Simulation summary

With r²SCAN+SOC, we obtain for electrons in Mg4Te3Se (R3m) a Seebeck coefficient at 900 K (doping 1e+18 per cm³) of -462 μV/K, a Seebeck coefficient at 900 K (doping 1e+19 per cm³) of -270 μV/K and a Seebeck coefficient at 900 K (doping 1e+20 per cm³) of -121 μV/K.

With r²SCAN+U and HSE06, we obtain for RbWO(P2O7) (P21/c) an electronic permittivity of 2.67, an ionic permittivity of 4.14, a refractive index of 1.63, a birefringence of 0.042, a reflectance below the gap of 0.058 and an electronic polarisability of 15.3 Å³ per formula unit.

With r²SCAN+U, we obtain for NaNi(SO₄)F (C2/c) a volume of 11.3 Å³ per atom.

Calculations on NH4FeBr3 (P1) with r²SCAN+U+rVV10 yield a formation energy of -0.67 eV per atom.

With r2SCAN, we obtain for Zn2SiO4 (I-42d) a refractive indices for light polarised (across c) of 1.801 and a refractive indices for light polarised (along c) of 1.780. In experiments on Zn2SiO4 (willemite), the refractive index is 1.719 (single crystal, at 589 nm, along c, natural crystal, 1.33% impurities). In experiments on Zn2SiO4 (willemite, R-3), the refractive index is 1.691 (single crystal, at 589 nm, in the basal plane).

Calculations on holes in Ag3SbS3 (P21/c) with HSE06+SOC yield a Seebeck coefficient at 900 K (doping 1e+18 per cm³) of 745 μV/K, a Seebeck coefficient at 900 K (doping 1e+19 per cm³) of 546 μV/K, a Seebeck coefficient at 900 K (doping 1e+20 per cm³) of 349 μV/K and a Seebeck coefficient at 900 K (doping 1e+21 per cm³) of 158 μV/K.

Calculations on CsCuS₄ (P2₁2₁2₁) with r²SCAN+SOC (remark: The holes are so heavy that they may hop rather than move in bands, which the calculation assumes) yield a undoped Seebeck coefficient with scattering by density of states (900 K) of -290 μV/K.

With r2SCAN, we obtain for ScO (Pmmn) a plasma energy (a) of 2.8 eV, a plasma energy (b) of 1.5 eV and a plasma energy (c) of 2.4 eV.

With r²SCAN+U, we obtain for Co₂Si(P₂O₇)₂ (C2/c) (T/K = 600) a lattice thermal conductivity of 1.8 W/(m K), an isotopically pure lattice thermal conductivity of 1.8 W/(m K), a lattice thermal conductivity in 100 nm grains of 1.7 W/(m K), a lattice thermal diffusivity of 0.62 mm²/s, an isochoric heat capacity of 2.93 MJ/(m³ K) and a heat capacity weighted anharmonic linewidth percent of frequency of 4.9.

With r2SCAN, we obtain for MgPdTeO6 (P-31c) a mean on site force constant (Mg) of 101 N/m, a mean on site force constant (Pd) of 678 N/m, a mean on site force constant (Te) of 704 N/m and a mean on site force constant (O) of 252 N/m.

Calculations on ordered YAs₀.₈P₀.₂ (I4/m) with r2SCAN yield a highest phonon energy of 34 meV.

Calculations on Mg2ZnN2 (C2/m) with r2SCAN yield a mean phonon frequency (Mg) of 321 cm-1, a mean phonon frequency (Zn) of 175 cm-1 and a mean phonon frequency (N) of 491 cm-1.

With r²SCAN and r²SCAN+rVV10, we obtain for Sr₂Ca₂Bi₂S (I4/mmm) a highest polar longitudinal frequency of 415 cm-1.

Calculations on Cu2MgSiSe3S (Cm) with r2SCAN yield a highest polar longitudinal frequency of 487 cm-1.

With r2SCAN, we obtain for Ca3GaP3 (Cmce) a rms displacement along one axis at 0 K (Ca) of 0.054 Å, a rms displacement along one axis at 0 K (Ga) of 0.043 Å and a rms displacement along one axis at 0 K (P) of 0.053 Å.

With r2SCAN, we obtain for KZn₄SbO₇ (P6₃mc) (T/K = 300) a lattice thermal conductivity (a) of 4.8 W/(m K), a lattice thermal conductivity (b) of 4.8 W/(m K) and a lattice thermal conductivity (c) of 4.5 W/(m K).